* m-zirconium dioxide, interstitial hydrogen atom (Hᵢ), charge 0, spin 1/2, about C1 symmetry, nucleus: O with 4 Zr at 2.15 to 2.29 Å, 2.15 Å from the atom with the most spin: DD-PBE0 on HSE06 geometries (remark: this charge is never the stable one; the sign means little, as η is near 1) ¹⁷O C_Q 0.34 MHz
* IGZO in P2/m, monoclinic, substitutional manganese on the gallium site (MnGa), Ga and Zn ordered in rows, charge +1, spin 3/2, about Cs symmetry, nucleus: O with 1 Mn at 1.85 Å, 1 Ga at 1.90 Å and 1 Zn at 2.07 Å, 1.85 Å from the atom with the most spin, mean of 2 alike: r2SCAN on HSE06 geometries ¹⁷O C_Q 5.62 MHz, integrated spin magnetization in the atom's Voronoi volume 0.058 electrons
* baddeleyite-type hafnia, substitutional cobalt on the hafnium site (CoHf), charge +2, spin 3/2, about C1 symmetry, nucleus: O with 1 Co at 1.97 Å and 2 Hf at 2.30 to 2.44 Å, 1.97 Å from the atom with the most spin: r2SCAN on HSE06 geometries (remark: a lower, rearranged state exists; the ground state is unsure) ¹⁷O C_Q -10.2 MHz, integrated spin magnetization in the atom's Voronoi volume 0.797 electrons
* alpha-aluminum oxide in R-3c, rhombohedral, aluminum-site vacancy (VAl), charge -1, spin 1, about C1 symmetry, nucleus: O with 3 Al at 1.77 to 1.84 Å, 3.12 Å from the atom with the most spin: hybrid DFT (HSE06) (remark: the sign means little, as η is near 1) ¹⁷O C_Q -1.86 MHz, asymmetry parameter η 0.93
* bixbyite indium(III) oxide in Ia-3, cubic, indium-site vacancy (VIn), charge +1, spin 1, on the In site with 6 O at a mean 2.19 Å, about C1 symmetry, nucleus: O with 1 O at 1.31 Å and 1 In at 2.47 Å, 3.66 Å from the atom with the most spin, mean of 2 alike: hybrid DFT (HSE06) (remark: a lower, rearranged state exists; the state is in doubt; the sign means little, as η is near 1) ¹⁷O C_Q -14.0 MHz, asymmetry parameter η 0.97
* rutile (titania), substitutional tungsten on the titanium site (WTi), charge +1, spin 1/2, about D2h symmetry, nucleus: O with 1 W at 1.92 Å and 2 Ti at 2.05 Å, 1.92 Å from the atom with the most spin, mean of 2 alike: r2SCAN on HSE06 geometries ¹⁷O C_Q 1.15 MHz, integrated spin magnetization in the atom's Voronoi volume -0.006 electrons
* ordered Hf₀.₅Zr₀.₅O₂ in Pc, monoclinic, oxygen–oxygen defect pair (Oᵢ–Oᵢ), polar orthorhombic phase, Hf and Zr in alternate (001) planes, charge +1, spin 1/2, about C1 symmetry, nucleus: O with 1 O at 1.32 Å, 1 Zr at 2.18 Å and 1 Hf at 2.19 Å, part of the defect and with the most spin: hybrid DFT (HSE06) (remark: this charge is never the stable one; the sign means little, as η is near 1) ¹⁷O C_Q 13.1 MHz, asymmetry parameter η 0.96
* sinoite (disilicon dinitride oxide), vacancy–hydrogen defect pair (V_{N}–Hᵢ), charge +1, spin 1/2, about C1 symmetry, nucleus: O with 2 Si at 1.59 to 1.64 Å, 4.62 Å from the atom with the most spin: r2SCAN on HSE06 geometries (remark: this charge is never the stable one) ¹⁷O C_Q -4.74 MHz, integrated spin magnetization in the atom's Voronoi volume 0.034 electrons
* zinc(II) oxide, silicon–vacancy defect pair (SiZn–VZn), charge +1, spin 1/2, about C1 symmetry, nucleus: O with 4 Zn at 1.96 to 1.99 Å, 3.01 Å from the atom with the most spin: r2SCAN on HSE06 geometries ¹⁷O C_Q -0.69 MHz, integrated spin magnetization in the atom's Voronoi volume 0.045 electrons
* low quartz (silicon dioxide), substitutional gold on the silicon site (AuSi), charge 0, spin 1/2, about C1 symmetry, nucleus: O with 1 Si at 1.65 Å and 1 Au at 1.88 Å, with the most spin: PBEsol on HSE06 geometries (remark: the sign means little, as η is near 1) ¹⁷O C_Q -7.18 MHz
* tetragonal STO, substitutional aluminum on the titanium site (AlTi), charge +1, spin 1, about C1 symmetry, nucleus: O with 1 Al at 1.94 Å, 1 Ti at 2.15 Å and 3 Sr at 2.75 to 2.82 Å, with the most spin, mean of 2 alike: r2SCAN on HSE06 geometries (remark: some of the distortion may be the host's own) ¹⁷O C_Q -9.70 MHz, integrated spin magnetization in the atom's Voronoi volume 0.566 electrons
* β-gallium(III) oxide in C2/m, monoclinic, substitutional magnesium on the gallium site (MgGa), charge +1, spin 1, on the Ga site with 6 O at a mean 2.00 Å, about C1 symmetry, nucleus: O with 2 Ga at 1.92 to 2.09 Å and 1 Mg at 2.15 Å, with the most spin: r2SCAN on HSE06 geometries ¹⁷O C_Q -11.4 MHz, integrated spin magnetization in the atom's Voronoi volume 0.746 electrons